Relaxed structures from a DFT study of the ligand transfer F* + AlCl(CH3)2 → Cl* + AlF(CH3)2, which hands Cl to a top Y atom (originally bonded to 8 F) on YF3(010)

They can include metastable forms and reference structures, such as a clean host or a free molecule. Learned potentials proposed many of the starting structures, and made any amorphous part.

A slab (AlC2ClF108H6Y36), relaxed in r2SCAN+rVV10 with the first 36 atoms held:
154
Lattice="13.0249 0 0 4.3416 12.7437 0 0 0 27.5" pbc="T T F"
F 1.567 1.014 6
F 5.909 1.014 6
F 10.25 1.014 6
F 4.946 4.2 6
F 9.287 4.2 6
F 13.629 4.2 6
F 5.909 7.386 6
F 10.25 7.386 6
F 14.592 7.386 6
F 4.946 10.572 6
F 9.287 10.572 6
F 13.629 10.572 6
F 3.89 0.137 7.216
F 8.231 0.137 7.216
F 12.573 0.137 7.216
F 2.623 3.323 7.216
F 6.965 3.323 7.216
F 11.306 3.323 7.216
F 3.889 6.509 7.216
F 8.231 6.509 7.216
F 12.573 6.509 7.216
F 6.965 9.695 7.216
F 11.306 9.695 7.216
F 15.648 9.695 7.216
Y 4.694 2.387 7.258
Y 9.035 2.386 7.258
Y 13.377 2.387 7.258
Y 6.161 5.572 7.258
Y 10.502 5.572 7.258
Y 14.844 5.572 7.258
Y 4.694 8.758 7.258
Y 9.035 8.758 7.258
Y 13.377 8.758 7.258
Y 6.161 11.944 7.258
Y 10.502 11.944 7.258
Y 14.844 11.944 7.258
F 1.624 1.059 8.568
F 5.961 1.057 8.568
F 10.301 1.056 8.57
F 4.898 4.247 8.572
F 9.234 4.245 8.574
F 13.574 4.247 8.567
F 5.96 7.427 8.576
F 10.297 7.429 8.581
F 14.639 7.429 8.573
F 4.897 10.612 8.572
F 9.234 10.611 8.574
F 13.575 10.61 8.571
F 3.828 2.146 9.39
F 8.16 2.141 9.384
F 12.502 2.14 9.379
F 2.695 5.331 9.389
F 7.041 5.333 9.404
F 11.375 5.34 9.394
F 3.816 8.513 9.387
F 8.158 8.509 9.398
F 12.494 8.508 9.401
F 7.034 11.697 9.386
F 11.373 11.693 9.385
F 15.716 11.695 9.382
Y 2.465 0.835 10.677
Y 6.8 0.83 10.674
Y 11.144 0.828 10.68
F 1.794 3.047 10.671
F 10.475 3.042 10.676
F 6.144 3.056 10.684
Y 4.057 4.027 10.689
Y 8.388 4.012 10.686
Y 12.735 4.015 10.67
F 4.726 6.233 10.694
F 9.071 6.234 10.717
F 13.392 6.236 10.698
Y 2.456 7.205 10.686
Y 6.805 7.201 10.703
Y 11.127 7.213 10.713
F 6.143 9.414 10.704
F 10.468 9.413 10.696
F 14.814 9.414 10.687
Y 4.05 10.391 10.679
Y 8.384 10.384 10.69
Y 12.733 10.388 10.684
F 4.713 12.605 10.674
F 9.056 12.604 10.683
F 13.396 12.599 10.674
F 8.161 2.123 11.966
F 12.508 2.132 11.958
F 3.82 2.159 11.972
F 2.684 5.327 11.97
F 7.065 5.335 12.012
F 11.352 5.313 11.959
F 3.836 8.506 11.965
F 8.194 8.49 11.993
F 12.477 8.517 11.992
F 7.022 11.703 11.965
F 11.367 11.698 11.968
F 15.697 11.687 11.962
F 10.299 1.035 12.791
F 1.624 1.061 12.782
F 5.967 1.081 12.781
F 9.232 4.195 12.799
F 13.57 4.237 12.778
F 4.912 4.263 12.804
F 5.992 7.42 12.828
F 14.644 7.45 12.793
F 4.854 10.639 12.786
F 9.218 10.623 12.797
F 13.556 10.607 12.805
F 10.331 7.417 12.977
F 6.922 9.741 14.045
F 8.233 0.116 14.145
F 12.577 0.138 14.136
F 3.88 0.185 14.119
Y 9.009 2.326 14.107
Y 4.69 2.404 14.105
Y 13.394 2.378 14.097
F 2.613 3.329 14.144
F 11.325 3.272 14.099
Y 10.552 5.446 14.079
Y 14.833 5.578 14.099
F 3.858 6.513 14.126
F 12.592 6.469 14.079
Y 4.676 8.76 14.096
Y 13.351 8.751 14.122
F 15.633 9.685 14.148
Y 6.155 11.949 14.1
Y 14.857 11.92 14.108
Y 10.495 11.97 14.092
F 6.973 3.331 14.17
Y 6.187 5.575 14.166
Y 8.959 8.818 14.173
F 11.261 9.666 14.209
F 8.339 6.479 14.256
F 5.922 1.039 15.348
F 13.601 4.2 15.348
F 9.265 10.702 15.344
F 1.567 1.014 15.366
F 10.25 0.98 15.365
F 9.355 4.093 15.366
F 4.926 4.209 15.369
F 5.818 7.382 15.372
F 14.552 7.379 15.372
F 4.937 10.574 15.354
F 13.623 10.564 15.37
Cl 10.656 7.151 16.241
F 8.091 8.49 16.197
H 7.7 5.18 16.489
C 7.566 5.756 17.411
Al 8.621 7.397 17.449
H 6.505 5.999 17.527
H 7.823 5.063 18.217
H 9.734 9.251 18.796
C 9.159 8.354 19.046
H 8.299 8.676 19.64
H 9.784 7.741 19.7

A slab (AlC2ClF108H6Y36), relaxed in r2SCAN+rVV10 with the first 36 atoms held:
154
Lattice="13.0249 0 0 4.3416 12.7437 0 0 0 27.5" pbc="T T F"
F 1.567 1.014 6
F 5.909 1.014 6
F 10.25 1.014 6
F 4.946 4.2 6
F 9.287 4.2 6
F 13.629 4.2 6
F 5.909 7.386 6
F 10.25 7.386 6
F 14.592 7.386 6
F 4.946 10.572 6
F 9.287 10.572 6
F 13.629 10.572 6
F 3.89 0.137 7.216
F 8.231 0.137 7.216
F 12.573 0.137 7.216
F 2.623 3.323 7.216
F 6.965 3.323 7.216
F 11.306 3.323 7.216
F 3.889 6.509 7.216
F 8.231 6.509 7.216
F 12.573 6.509 7.216
F 6.965 9.695 7.216
F 11.306 9.695 7.216
F 15.648 9.695 7.216
Y 4.694 2.387 7.258
Y 9.035 2.386 7.258
Y 13.377 2.387 7.258
Y 6.161 5.572 7.258
Y 10.502 5.572 7.258
Y 14.844 5.572 7.258
Y 4.694 8.758 7.258
Y 9.035 8.758 7.258
Y 13.377 8.758 7.258
Y 6.161 11.944 7.258
Y 10.502 11.944 7.258
Y 14.844 11.944 7.258
F 1.623 1.059 8.569
F 5.961 1.057 8.568
F 10.301 1.056 8.57
F 4.897 4.247 8.572
F 9.234 4.245 8.573
F 13.574 4.247 8.568
F 5.961 7.427 8.575
F 10.297 7.429 8.581
F 14.639 7.429 8.574
F 4.897 10.611 8.572
F 9.234 10.611 8.575
F 13.575 10.61 8.572
F 3.828 2.145 9.389
F 8.159 2.141 9.384
F 12.502 2.14 9.38
F 2.694 5.332 9.389
F 7.041 5.333 9.402
F 11.374 5.339 9.393
F 3.818 8.512 9.388
F 8.159 8.51 9.397
F 12.493 8.508 9.401
F 7.033 11.698 9.387
F 11.373 11.694 9.386
F 15.717 11.695 9.383
Y 2.465 0.835 10.678
Y 6.801 0.83 10.674
Y 11.144 0.827 10.681
F 1.794 3.046 10.668
F 10.474 3.041 10.675
F 6.144 3.057 10.683
Y 4.055 4.026 10.686
Y 8.39 4.011 10.684
Y 12.734 4.014 10.67
F 4.726 6.233 10.693
F 9.069 6.235 10.713
F 13.39 6.234 10.699
Y 2.457 7.206 10.687
Y 6.807 7.204 10.697
Y 11.128 7.211 10.713
F 6.144 9.416 10.701
F 10.468 9.413 10.697
F 14.816 9.415 10.686
Y 4.05 10.39 10.681
Y 8.384 10.385 10.692
Y 12.732 10.387 10.684
F 4.712 12.605 10.676
F 9.055 12.605 10.684
F 13.396 12.599 10.675
F 8.163 2.123 11.966
F 12.504 2.132 11.962
F 3.818 2.159 11.973
F 2.682 5.327 11.968
F 7.065 5.337 12.006
F 11.347 5.309 11.96
F 3.837 8.506 11.967
F 8.193 8.491 11.994
F 12.479 8.515 11.99
F 7.018 11.704 11.967
F 11.365 11.699 11.967
F 15.699 11.687 11.964
F 10.299 1.036 12.794
F 1.622 1.062 12.785
F 5.964 1.081 12.78
F 9.231 4.199 12.8
F 13.573 4.228 12.777
F 4.908 4.263 12.799
F 5.993 7.424 12.823
F 14.647 7.455 12.793
F 4.857 10.634 12.791
F 9.21 10.627 12.8
F 13.56 10.605 12.803
F 10.329 7.417 12.973
F 8.232 0.12 14.143
F 12.575 0.136 14.139
F 3.878 0.185 14.124
Y 9.01 2.332 14.112
Y 4.691 2.404 14.104
Y 13.391 2.378 14.099
F 11.315 3.276 14.11
Y 10.546 5.451 14.081
Y 6.192 5.573 14.141
Y 14.83 5.578 14.095
F 3.857 6.514 14.124
F 12.601 6.453 14.055
Y 13.345 8.749 14.123
Y 4.677 8.756 14.103
F 6.923 9.737 14.058
Y 6.153 11.949 14.101
Y 14.854 11.92 14.108
Y 10.495 11.97 14.09
F 2.617 3.332 14.153
F 6.97 3.328 14.153
Y 8.96 8.819 14.177
F 11.264 9.689 14.186
F 15.635 9.683 14.155
F 8.345 6.477 14.275
F 5.922 1.04 15.349
F 13.598 4.198 15.347
F 9.272 10.698 15.35
F 1.564 1.013 15.368
F 10.248 0.982 15.367
F 9.331 4.115 15.368
F 4.949 4.215 15.368
F 5.828 7.361 15.368
F 14.543 7.375 15.372
F 4.936 10.57 15.358
F 13.622 10.563 15.368
Cl 10.753 7.251 16.182
F 8.118 8.471 16.214
H 7.232 5.593 16.952
Al 8.812 7.553 17.525
H 8.651 4.997 17.796
C 7.941 5.826 17.754
H 9.886 9.618 18.567
H 7.363 5.805 18.683
C 9.409 8.714 18.957
H 10.13 8.221 19.614
H 8.576 9.036 19.589

A slab (AlC2ClF108H6Y36), relaxed in r2SCAN+rVV10 with the first 36 atoms held:
154
Lattice="13.0249 0 0 4.3416 12.7437 0 0 0 27.5" pbc="T T F"
F 1.567 1.014 6
F 5.909 1.014 6
F 10.25 1.014 6
F 4.946 4.2 6
F 9.287 4.2 6
F 13.629 4.2 6
F 5.909 7.386 6
F 10.25 7.386 6
F 14.592 7.386 6
F 4.946 10.572 6
F 9.287 10.572 6
F 13.629 10.572 6
F 3.89 0.137 7.216
F 8.231 0.137 7.216
F 12.573 0.137 7.216
F 2.623 3.323 7.216
F 6.965 3.323 7.216
F 11.306 3.323 7.216
F 3.889 6.509 7.216
F 8.231 6.509 7.216
F 12.573 6.509 7.216
F 6.965 9.695 7.216
F 11.306 9.695 7.216
F 15.648 9.695 7.216
Y 4.694 2.387 7.258
Y 9.035 2.386 7.258
Y 13.377 2.387 7.258
Y 6.161 5.572 7.258
Y 10.502 5.572 7.258
Y 14.844 5.572 7.258
Y 4.694 8.758 7.258
Y 9.035 8.758 7.258
Y 13.377 8.758 7.258
Y 6.161 11.944 7.258
Y 10.502 11.944 7.258
Y 14.844 11.944 7.258
F 1.62 1.059 8.569
F 5.963 1.055 8.57
F 10.305 1.059 8.569
F 4.894 4.247 8.57
F 9.234 4.245 8.57
F 13.574 4.246 8.571
F 5.958 7.427 8.571
F 10.301 7.429 8.579
F 14.641 7.431 8.574
F 4.895 10.611 8.572
F 9.233 10.616 8.567
F 13.578 10.609 8.577
F 3.819 2.144 9.383
F 8.165 2.138 9.387
F 12.507 2.144 9.389
F 2.693 5.334 9.391
F 7.038 5.329 9.392
F 11.37 5.333 9.405
F 3.82 8.509 9.396
F 8.154 8.514 9.382
F 12.5 8.51 9.407
F 7.029 11.702 9.381
F 11.375 11.688 9.395
F 15.722 11.7 9.384
Y 2.462 0.837 10.679
Y 6.806 0.822 10.68
Y 11.147 0.835 10.676
F 1.795 3.05 10.684
F 6.141 3.046 10.675
F 10.481 3.051 10.678
Y 4.054 4.02 10.679
Y 8.393 4.017 10.68
Y 12.735 4.021 10.684
F 4.724 6.232 10.691
F 9.065 6.235 10.701
F 13.394 6.232 10.688
Y 6.798 7.202 10.679
Y 11.145 7.21 10.712
Y 15.469 7.21 10.698
F 6.139 9.418 10.688
F 10.462 9.41 10.697
F 14.823 9.421 10.687
Y 4.048 10.387 10.683
Y 8.385 10.398 10.664
Y 12.738 10.374 10.714
F 4.717 12.606 10.682
F 9.055 12.603 10.672
F 13.402 12.599 10.69
F 3.83 2.137 11.964
F 8.158 2.139 11.965
F 12.506 2.149 11.979
F 2.69 5.327 11.967
F 7.047 5.332 11.986
F 11.383 5.327 12.006
F 3.814 8.508 11.987
F 8.185 8.51 11.955
F 12.479 8.508 12.013
F 7.021 11.698 11.965
F 11.371 11.689 11.982
F 15.711 11.7 11.962
F 5.96 1.043 12.79
F 1.628 1.062 12.789
F 10.308 1.075 12.781
F 4.899 4.242 12.784
F 9.25 4.227 12.793
F 13.571 4.255 12.802
F 14.609 7.426 12.811
F 5.991 7.45 12.799
F 4.875 10.616 12.798
F 9.211 10.637 12.781
F 13.576 10.59 12.821
F 10.307 7.398 12.889
F 3.893 0.132 14.145
F 12.592 0.146 14.142
F 8.216 0.159 14.121
Y 4.702 2.383 14.099
Y 9.001 2.359 14.098
Y 13.397 2.388 14.107
F 2.641 3.308 14.117
F 6.94 3.306 14.125
Y 10.525 5.501 14.131
Y 6.164 5.576 14.107
Y 14.884 5.567 14.098
F 3.946 6.479 14.096
Y 4.675 8.754 14.116
Y 8.983 8.796 14.052
F 6.948 9.7 14.111
F 11.261 9.688 14.139
Y 6.157 11.949 14.104
Y 10.503 11.938 14.117
Y 14.861 11.956 14.085
F 11.319 3.336 14.177
F 8.253 6.522 14.191
F 12.546 6.522 14.25
F 15.65 9.706 14.185
Y 13.373 8.764 14.253
F 10.247 1.025 15.346
F 9.209 4.178 15.335
F 14.757 7.355 15.328
F 1.582 1.018 15.363
F 5.913 1.009 15.366
F 4.947 4.202 15.359
F 13.693 4.182 15.365
F 5.911 7.393 15.367
F 4.963 10.57 15.367
F 9.245 10.56 15.354
F 13.645 10.693 15.352
F 10.157 7.43 15.507
H 11.867 4.985 16.456
Cl 12.494 8.582 17
Al 10.747 7.273 17.229
C 11.271 5.388 17.286
H 10.438 4.705 17.465
H 9.144 9.097 17.998
H 11.956 5.281 18.135
H 8.418 7.511 18.267
C 9.356 8.073 18.319
H 9.631 8.128 19.376

A slab (AlC2ClF108H6Y36), relaxed in r2SCAN+rVV10 with the first 36 atoms held:
154
Lattice="13.0249 0 0 4.3416 12.7437 0 0 0 27.5" pbc="T T F"
F 1.567 1.014 6
F 5.909 1.014 6
F 10.25 1.014 6
F 4.946 4.2 6
F 9.287 4.2 6
F 13.629 4.2 6
F 5.909 7.386 6
F 10.25 7.386 6
F 14.592 7.386 6
F 4.946 10.572 6
F 9.287 10.572 6
F 13.629 10.572 6
F 3.89 0.137 7.216
F 8.231 0.137 7.216
F 12.573 0.137 7.216
F 2.623 3.323 7.216
F 6.965 3.323 7.216
F 11.306 3.323 7.216
F 3.889 6.509 7.216
F 8.231 6.509 7.216
F 12.573 6.509 7.216
F 6.965 9.695 7.216
F 11.306 9.695 7.216
F 15.648 9.695 7.216
Y 4.694 2.387 7.258
Y 9.035 2.386 7.258
Y 13.377 2.387 7.258
Y 6.161 5.572 7.258
Y 10.502 5.572 7.258
Y 14.844 5.572 7.258
Y 4.694 8.758 7.258
Y 9.035 8.758 7.258
Y 13.377 8.758 7.258
Y 6.161 11.944 7.258
Y 10.502 11.944 7.258
Y 14.844 11.944 7.258
F 1.624 1.059 8.568
F 5.961 1.057 8.568
F 10.301 1.056 8.57
F 4.898 4.247 8.572
F 9.234 4.245 8.574
F 13.574 4.247 8.567
F 5.96 7.427 8.576
F 10.297 7.429 8.581
F 14.639 7.429 8.573
F 4.897 10.612 8.572
F 9.234 10.611 8.574
F 13.575 10.61 8.571
F 3.828 2.146 9.39
F 8.159 2.141 9.384
F 12.502 2.14 9.379
F 2.695 5.331 9.389
F 7.041 5.333 9.404
F 11.375 5.34 9.394
F 3.816 8.513 9.387
F 8.158 8.508 9.398
F 12.494 8.508 9.401
F 7.034 11.697 9.386
F 11.373 11.693 9.385
F 15.716 11.695 9.382
Y 2.465 0.835 10.677
Y 6.8 0.83 10.674
Y 11.144 0.828 10.68
F 1.794 3.047 10.671
F 10.475 3.042 10.676
F 6.144 3.056 10.684
Y 4.057 4.027 10.689
Y 8.388 4.012 10.686
Y 12.735 4.015 10.67
F 4.725 6.233 10.694
F 9.071 6.234 10.716
F 13.392 6.236 10.698
Y 2.456 7.205 10.686
Y 6.805 7.201 10.703
Y 11.127 7.213 10.713
F 6.143 9.414 10.703
F 10.468 9.413 10.696
F 14.814 9.414 10.687
Y 4.05 10.391 10.679
Y 8.384 10.384 10.69
Y 12.733 10.388 10.684
F 4.714 12.605 10.674
F 9.056 12.604 10.683
F 13.396 12.599 10.674
F 8.162 2.123 11.966
F 12.508 2.132 11.958
F 3.82 2.159 11.972
F 2.684 5.327 11.97
F 7.065 5.335 12.012
F 11.352 5.313 11.959
F 3.836 8.506 11.965
F 8.194 8.49 11.993
F 12.477 8.517 11.992
F 7.022 11.703 11.965
F 11.367 11.698 11.968
F 15.697 11.687 11.961
F 10.299 1.034 12.791
F 1.624 1.061 12.782
F 5.967 1.08 12.781
F 9.232 4.195 12.799
F 13.569 4.237 12.778
F 4.912 4.263 12.804
F 5.991 7.42 12.828
F 14.643 7.45 12.793
F 4.854 10.639 12.786
F 9.218 10.623 12.797
F 13.556 10.607 12.805
F 10.331 7.417 12.977
F 6.922 9.741 14.045
F 8.233 0.116 14.145
F 12.577 0.138 14.136
F 3.879 0.185 14.119
Y 9.008 2.326 14.107
Y 4.69 2.404 14.105
Y 13.395 2.378 14.097
F 2.613 3.329 14.144
F 11.325 3.272 14.099
Y 10.552 5.446 14.079
Y 14.833 5.578 14.099
F 3.858 6.513 14.126
F 12.592 6.469 14.079
Y 4.676 8.76 14.096
Y 13.351 8.751 14.122
F 15.633 9.685 14.148
Y 6.155 11.949 14.1
Y 14.857 11.92 14.108
Y 10.494 11.97 14.092
F 6.972 3.33 14.169
Y 6.187 5.575 14.166
Y 8.958 8.818 14.173
F 11.262 9.666 14.21
F 8.339 6.479 14.256
F 5.922 1.039 15.348
F 13.601 4.2 15.348
F 9.264 10.702 15.344
F 1.567 1.014 15.366
F 10.25 0.98 15.365
F 9.355 4.093 15.366
F 4.926 4.209 15.369
F 5.818 7.382 15.372
F 14.552 7.379 15.372
F 4.937 10.574 15.354
F 13.623 10.564 15.37
Cl 10.656 7.149 16.243
F 8.092 8.49 16.198
H 7.699 5.178 16.485
C 7.564 5.754 17.407
Al 8.621 7.394 17.448
H 6.503 5.997 17.523
H 7.82 5.06 18.213
H 9.726 9.247 18.803
C 9.155 8.348 19.048
H 8.292 8.665 19.642
H 9.78 7.734 19.703

A slab (AlC2ClF108H6Y36), relaxed in r2SCAN+rVV10 with the first 36 atoms held:
154
Lattice="13.0249 0 0 4.3416 12.7437 0 0 0 27.5" pbc="T T F"
F 1.567 1.014 6
F 5.909 1.014 6
F 10.25 1.014 6
F 4.946 4.2 6
F 9.287 4.2 6
F 13.629 4.2 6
F 5.909 7.386 6
F 10.25 7.386 6
F 14.592 7.386 6
F 4.946 10.572 6
F 9.287 10.572 6
F 13.629 10.572 6
F 3.89 0.137 7.216
F 8.231 0.137 7.216
F 12.573 0.137 7.216
F 2.623 3.323 7.216
F 6.965 3.323 7.216
F 11.306 3.323 7.216
F 3.889 6.509 7.216
F 8.231 6.509 7.216
F 12.573 6.509 7.216
F 6.965 9.695 7.216
F 11.306 9.695 7.216
F 15.648 9.695 7.216
Y 4.694 2.387 7.258
Y 9.035 2.386 7.258
Y 13.377 2.387 7.258
Y 6.161 5.572 7.258
Y 10.502 5.572 7.258
Y 14.844 5.572 7.258
Y 4.694 8.758 7.258
Y 9.035 8.758 7.258
Y 13.377 8.758 7.258
Y 6.161 11.944 7.258
Y 10.502 11.944 7.258
Y 14.844 11.944 7.258
F 1.624 1.059 8.568
F 5.961 1.057 8.568
F 10.301 1.056 8.57
F 4.898 4.247 8.573
F 9.234 4.246 8.574
F 13.574 4.247 8.567
F 5.96 7.426 8.576
F 10.297 7.429 8.581
F 14.638 7.428 8.573
F 4.897 10.612 8.572
F 9.234 10.611 8.575
F 13.575 10.61 8.571
F 3.829 2.146 9.39
F 8.16 2.141 9.385
F 12.502 2.141 9.379
F 2.695 5.331 9.389
F 7.041 5.333 9.404
F 11.374 5.341 9.394
F 3.816 8.513 9.387
F 8.158 8.508 9.399
F 12.494 8.509 9.401
F 7.034 11.697 9.386
F 11.372 11.693 9.386
F 15.716 11.695 9.382
Y 2.466 0.835 10.677
Y 6.8 0.83 10.674
Y 11.145 0.828 10.679
F 1.794 3.047 10.671
F 10.475 3.042 10.677
F 6.145 3.056 10.684
Y 4.058 4.027 10.689
Y 8.388 4.012 10.687
Y 12.735 4.015 10.67
F 4.725 6.233 10.694
F 9.07 6.234 10.717
F 13.391 6.236 10.698
Y 2.456 7.205 10.685
Y 6.805 7.2 10.704
Y 11.127 7.213 10.713
F 6.143 9.414 10.703
F 10.468 9.413 10.696
F 14.813 9.414 10.687
Y 4.05 10.391 10.678
Y 8.384 10.384 10.69
Y 12.733 10.388 10.683
F 4.713 12.605 10.674
F 9.056 12.604 10.683
F 13.396 12.599 10.674
F 8.161 2.123 11.966
F 12.509 2.132 11.958
F 3.821 2.159 11.972
F 2.684 5.327 11.97
F 7.065 5.335 12.014
F 11.353 5.314 11.96
F 3.835 8.506 11.964
F 8.194 8.49 11.994
F 12.476 8.518 11.992
F 7.022 11.703 11.965
F 11.366 11.698 11.969
F 15.697 11.687 11.961
F 10.299 1.034 12.79
F 1.624 1.061 12.782
F 5.967 1.081 12.782
F 9.233 4.195 12.8
F 13.569 4.239 12.778
F 4.913 4.263 12.805
F 5.992 7.42 12.828
F 14.643 7.45 12.793
F 4.855 10.639 12.785
F 9.219 10.622 12.798
F 13.555 10.608 12.804
F 10.331 7.417 12.98
F 6.921 9.741 14.047
F 8.231 0.117 14.146
F 12.578 0.138 14.134
F 3.879 0.184 14.118
Y 9.008 2.324 14.107
Y 4.688 2.404 14.104
Y 13.396 2.379 14.096
F 2.611 3.328 14.142
F 11.326 3.271 14.096
Y 10.553 5.445 14.08
Y 14.833 5.578 14.099
F 3.858 6.513 14.126
F 12.591 6.471 14.082
Y 4.675 8.761 14.094
Y 13.351 8.752 14.121
F 15.633 9.685 14.144
Y 6.154 11.949 14.1
Y 14.858 11.92 14.106
Y 10.493 11.97 14.092
F 6.972 3.331 14.172
Y 6.188 5.575 14.171
Y 8.958 8.818 14.174
F 11.26 9.661 14.215
F 8.339 6.48 14.254
F 5.92 1.038 15.349
F 13.602 4.2 15.348
F 9.262 10.703 15.343
F 1.568 1.014 15.365
F 10.25 0.979 15.365
F 9.359 4.089 15.367
F 4.921 4.208 15.368
F 5.815 7.387 15.37
F 14.555 7.381 15.371
F 4.934 10.574 15.353
F 13.626 10.564 15.368
F 8.096 8.486 16.201
Cl 10.651 7.135 16.255
H 7.709 5.156 16.448
C 7.542 5.733 17.363
H 6.479 5.982 17.445
Al 8.606 7.369 17.441
H 7.767 5.038 18.177
H 9.671 9.196 18.873
C 9.102 8.285 19.076
H 9.715 7.656 19.727
H 8.221 8.576 19.656

A slab (AlC2ClF108H6Y36), relaxed in r2SCAN+rVV10 with the first 36 atoms held:
154
Lattice="13.0249 0 0 4.3416 12.7437 0 0 0 27.5" pbc="T T F"
F 1.567 1.014 6
F 5.909 1.014 6
F 10.25 1.014 6
F 4.946 4.2 6
F 9.287 4.2 6
F 13.629 4.2 6
F 5.909 7.386 6
F 10.25 7.386 6
F 14.592 7.386 6
F 4.946 10.572 6
F 9.287 10.572 6
F 13.629 10.572 6
F 3.89 0.137 7.216
F 8.231 0.137 7.216
F 12.573 0.137 7.216
F 2.623 3.323 7.216
F 6.965 3.323 7.216
F 11.306 3.323 7.216
F 3.889 6.509 7.216
F 8.231 6.509 7.216
F 12.573 6.509 7.216
F 6.965 9.695 7.216
F 11.306 9.695 7.216
F 15.648 9.695 7.216
Y 4.694 2.387 7.258
Y 9.035 2.386 7.258
Y 13.377 2.387 7.258
Y 6.161 5.572 7.258
Y 10.502 5.572 7.258
Y 14.844 5.572 7.258
Y 4.694 8.758 7.258
Y 9.035 8.758 7.258
Y 13.377 8.758 7.258
Y 6.161 11.944 7.258
Y 10.502 11.944 7.258
Y 14.844 11.944 7.258
F 1.621 1.06 8.569
F 5.963 1.057 8.569
F 10.306 1.058 8.57
F 4.896 4.246 8.571
F 9.236 4.245 8.572
F 13.574 4.247 8.573
F 5.959 7.426 8.57
F 10.3 7.426 8.581
F 14.642 7.431 8.572
F 4.895 10.613 8.572
F 9.232 10.616 8.567
F 13.577 10.61 8.573
F 3.821 2.145 9.386
F 8.163 2.143 9.386
F 12.509 2.144 9.394
F 2.695 5.331 9.389
F 7.039 5.327 9.398
F 11.371 5.332 9.409
F 3.822 8.512 9.391
F 8.153 8.514 9.381
F 12.497 8.507 9.404
F 7.028 11.702 9.383
F 11.373 11.69 9.388
F 15.72 11.698 9.386
Y 2.461 0.839 10.681
Y 6.805 0.826 10.676
Y 11.149 0.834 10.68
F 6.142 3.05 10.686
F 10.482 3.047 10.677
F 1.795 3.051 10.688
Y 4.055 4.022 10.685
Y 8.403 4.018 10.691
Y 12.733 4.024 10.693
F 4.726 6.232 10.688
F 9.064 6.238 10.699
F 13.398 6.235 10.691
Y 2.456 7.206 10.686
Y 6.8 7.199 10.679
Y 11.139 7.198 10.722
F 6.141 9.418 10.688
F 10.463 9.407 10.697
F 14.823 9.418 10.686
Y 4.05 10.389 10.683
Y 8.384 10.398 10.662
Y 12.734 10.381 10.691
F 4.718 12.607 10.682
F 9.056 12.603 10.669
F 13.402 12.598 10.678
F 3.833 2.141 11.966
F 8.165 2.129 11.96
F 12.5 2.151 11.987
F 2.69 5.332 11.971
F 7.061 5.337 11.999
F 11.387 5.325 12.017
F 3.831 8.504 11.976
F 8.183 8.506 11.953
F 12.489 8.515 12
F 7.025 11.702 11.967
F 11.371 11.689 11.971
F 15.718 11.699 11.968
F 5.958 1.039 12.783
F 1.622 1.065 12.791
F 10.306 1.056 12.786
F 9.262 4.225 12.798
F 4.894 4.264 12.79
F 13.575 4.254 12.807
F 5.996 7.436 12.806
F 14.638 7.435 12.798
F 4.883 10.616 12.794
F 9.217 10.631 12.778
F 13.582 10.606 12.797
F 10.312 7.396 12.901
Y 8.982 8.794 14.048
F 3.89 0.131 14.147
F 8.218 0.125 14.129
F 12.585 0.141 14.149
Y 8.993 2.35 14.094
Y 4.706 2.39 14.096
Y 13.389 2.393 14.116
F 2.652 3.318 14.115
F 6.917 3.281 14.084
Y 6.188 5.568 14.123
Y 14.873 5.573 14.108
F 3.924 6.499 14.132
Y 4.688 8.751 14.11
Y 13.383 8.765 14.147
F 6.948 9.706 14.115
F 15.654 9.698 14.15
Y 10.498 11.942 14.107
Y 14.858 11.945 14.099
Y 6.151 11.954 14.103
F 11.3 3.317 14.196
Y 10.532 5.493 14.206
F 8.28 6.536 14.24
F 12.559 6.562 14.195
F 11.298 9.707 14.153
F 9.109 4.153 15.305
F 14.671 7.386 15.347
F 1.578 1.019 15.365
F 5.915 1.009 15.36
F 10.234 1.002 15.354
F 4.966 4.205 15.366
F 13.709 4.179 15.357
F 5.922 7.394 15.366
F 4.953 10.569 15.363
F 9.263 10.557 15.355
F 13.647 10.61 15.357
F 10.221 7.572 15.514
Cl 11.35 5.327 16.937
H 13.161 8.238 16.96
H 12.052 9.62 17.099
Al 10.717 7.424 17.271
C 12.254 8.605 17.453
H 8.276 6.938 17.878
H 8.667 8.624 18.219
C 9.057 7.601 18.264
H 12.539 8.71 18.505
H 9.176 7.361 19.324
